Computed values

Calculations on the decomposition of MoOCl4* to MoOCl3* + Cl* over silicon-terminated Mo3Si(110) with preadsorbed molybdenum (17.7 atoms/nm²) (slab area 1.35 × 10⁻¹⁴ cm² per cell) with RPBE//rev-vdW-DF2 (remark: an adsorbed state may be short-lived; it may split as it lands) yield an E_a from the adsorbed reactant of 0.21 eV.
Calculations on an ordered monolayer of the phosphonic acid C7H9O3P (R-PO(OH)2 → RPO3H* + ½ H2, R = benzyl) on bare RuAl(110) surface with optB88-vdW on rev-vdW-DF2 geometries (remark: not checked against measurements; r2SCAN+rVV10's magnetism here may be an artefact; a small difference, which magnifies errors) yield a ΔE per added molecule (3.19 → 3.99 molecules/nm², ΔE < 0 favorable) of -2.5 eV.
With PBEsol on r2SCAN geometries, we obtain for an extra Ir atom in borophosphosilicate glass with three B and two P to 14 Si (charge -1, Fermi level at mid-gap, mean over cells' lowest sites) (remark: not checked against measurements; the glass is a bond-switching model) a formation energy in the Ir-rich limit (bulk Ir reference) of 5.16 eV and a solution energy (atomic Ir reference) of -3.21 eV.
Calculations on Sc migration by the vacancy mechanism in NbC (Fm-3m) (on Nb's site, paired with a vacancy of Nb) with optB86b-vdW on r2SCAN geometries (remark: the same calculation in r2SCAN missed its lab check) yield a diffusion activation energy at constant vacancy concentration of 5.30 eV.
Calculations on SiHF2 adsorbed on Si-terminated HfSi(210) (axes b < c < a) with optB88-vdW//rev-vdW-DF2 (remark: the same calculation in rev-vdW-DF2 missed its lab check) yield a formation energy relative to HF(g), SiH4(g) and H2(g) of -3.43 eV.
Calculations on the prereaction complex for gas-phase formation of RhCl3(CO) from RhCl(CO) and Cl2 by oxidative addition (OA) (multiplicity = 3) with PW6B95-D3(BJ)//ωB97X-D3(BJ) (remark: not checked against measurements) yield a relative enthalpy ΔH at 298 K (isolated reactants taken as zero) of -31.1 kJ mol⁻¹.
Calculations on substitutional Co on the B site (Co_B) in boron nitride (BN) (F-43m, #216) (spin-polarized, total moment 2 μB at charge state 0 and 3 μB at charge state -1) with HISS (remark: such values missed their lab check) yield an E_rel (q = 0, from the q = -1 geometry) of 0.56 eV, a S_HR in charge state 0, from the geometry of charge state -1 of 5.7, a ħΩ (charge 0, 0/-1 configuration coordinate) of 86 meV, an E_rel (q = -1, from the q = 0 geometry) of 0.61 eV, a S_HR in charge state -1, from the geometry of charge state 0 of 6.0 and a ħΩ (charge -1, 0/-1 configuration coordinate) of 89 meV.
With r2SCAN, we obtain for a Zn atom (bonded to 4 O; 2.91 Å from the defect) at interstitial H (charge -1; as a hydroxyl; nearest metals In at 2.7 Å, In at 2.8 Å, Zn at 2.9 Å, In at 3.2 Å and In at 3.3 Å) in amorphous In-Ga-Zn oxide (In:Ga:Zn = 10:1:1) (remark: not checked against measurements; a learned potential made the glass; it may ionize in a larger cell; metals trap two of the electrons, and in HSE06 such forms are almost never as stable as charge +1; without the cell's charged background, about 0.2 eV higher per unit of positive charge; with the core hole its sign may differ) a Zn 1s binding energy shift without final-state effects, relative to the Zn average in the defect-free film of -0.07 eV and an initial-state chemical shift of the Zn 1s XPS binding energy from the same atom's defect-free value of -0.07 eV.